Computed values

holmium-doped tetragonal ZrO2 (space group P42/nmc) with Ho on 12.5% of its cation sites and compensating vacancies on 3.12% of its O sites, no applied stress, one SQS realization with cell contents Zr28Ho4O62; r2SCAN+rVV10; mean Ho charge state from Bader partitioning, positive for electron loss: 2.23 e; mean Zr charge state from Bader partitioning, positive for electron loss: 2.69 e; mean O charge state from Bader partitioning, positive for electron loss: -1.36 e